PBE+D4 predicts that an isolated sheet of ZnSiCS (space group R3m) (1 ML) (remark: doubtful: it includes the strain energy of another functional's geometry) has an E<sub>f</sub> of 0.30 eV atom⁻¹.
DFT (LDA) predicts that an isolated sheet of paraguanajuatite (dibismuth triselenide) (1 ML) has an E<sub>f</sub> of -0.32 eV atom⁻¹.
DFT-r2SCAN gives Sc<sub>5</sub>AlN<sub>6</sub> (space group P31m) (remark: doubtful: it includes the strain energy of another functional's geometry) an E<sub>f</sub> of -1.95 eV atom⁻¹.
r2SCAN+D4 gives a sheet of Bi2Te3 (space group R-3m) (1 layer) an E<sub>f</sub> of -0.22 eV atom⁻¹.
DFT-PBEsol gives CdHgTe2 (space group P3m1) an E<sub>f</sub> of -0.27 eV atom⁻¹.
DFT-PBEsol gives TiIrSi (space group Pnma) an E<sub>f</sub> of -1.05 eV atom⁻¹.
DFT (LDA) gives HgZnS<sub>2</sub> (space group P3m1) (remark: doubtful: it includes the strain energy of another functional's geometry) an E<sub>f</sub> of -0.58 eV atom⁻¹.
rVV10 predicts that an isolated sheet of GeSb<sub>2</sub>S<sub>2</sub>Te<sub>2</sub> (space group R3m) (1 ML) has an E<sub>f</sub> of -0.12 eV atom⁻¹.
DFT (LDA) predicts that SbTaSe<sub>4</sub> (space group Cm) (remark: doubtful: it includes the strain energy of another functional's geometry) has an E<sub>f</sub> of -0.40 eV atom⁻¹.
MACE-MPA-0 (machine-learned potential) predicts that Fe<sub>2</sub>CoNi<sub>2</sub> (space group Imm2) has an E<sub>f</sub> of -0.02 eV atom⁻¹.
SevenNet-0 (machine-learned potential) gives InGa<sub>3</sub>Al<sub>2</sub>As<sub>4</sub>N<sub>2</sub> (space group Cm) an E<sub>f</sub> of -0.25 eV atom⁻¹.
DFT-PBEsol predicts that Fe2PtNi (space group P4/mmm) has an E<sub>f</sub> of -0.16 eV atom⁻¹.
DFT-r2SCAN predicts that Al<sub>4</sub>AsP<sub>3</sub> (space group P-43m) has an E<sub>f</sub> of -0.71 eV atom⁻¹.
DFT-PBEsol predicts that Zr2GeSi3N8 (space group Pm) has an E<sub>f</sub> of -1.02 eV atom⁻¹.
PET-OMat-S (machine-learned potential) predicts that Li<sub>6</sub>VCl<sub>8</sub> (space group Fm-3m) has an E<sub>f</sub> of -1.84 eV atom⁻¹.
DFT-PBE predicts that HfMoCN (space group P3m1) (remark: doubtful: it includes the strain energy of another functional's geometry) has an E<sub>f</sub> of -0.62 eV atom⁻¹.
PET-MAD-S 1.6+D3(BJ) (machine-learned potential) predicts that an isolated sheet of AgBiPCl (space group R3m) (1 ML) has an E<sub>f</sub> of -0.14 eV atom⁻¹.
PBE+D3(BJ) gives Li<sub>2</sub>Mg<sub>3</sub>As<sub>2</sub>Se (space group P4/mmm) (remark: doubtful: it includes the strain energy of another functional's geometry) an E<sub>f</sub> of -0.75 eV atom⁻¹.
DFT (LDA) gives HfZrC<sub>2</sub> (space group R-3m) (remark: doubtful: it includes the strain energy of another functional's geometry) an E<sub>f</sub> of -1.03 eV atom⁻¹.
r2SCAN+rVV10 predicts that TaWS<sub>3</sub>Se (space group C2/m) has an E<sub>f</sub> of -1.01 eV atom⁻¹.
PET-OMat-S (machine-learned potential) predicts that Sc<sub>6</sub>GaTe<sub>2</sub> (space group P-62m) has an E<sub>f</sub> of -0.72 eV atom⁻¹.
DFT-PBEsol gives Sr<sub>3</sub>HfTaNbO<sub>9</sub> (space group Amm2) an E<sub>f</sub> of -3.14 eV atom⁻¹.
DFT-PBE predicts that an isolated sheet of LaOBiS<sub>2</sub> has an E<sub>f</sub> of -1.74 eV atom⁻¹.
DFT (LDA) gives K<sub>2</sub>NaN<sub>9</sub> (space group C2/m) (remark: doubtful: it includes the strain energy of another functional's geometry) an E<sub>f</sub> of -0.34 eV atom⁻¹.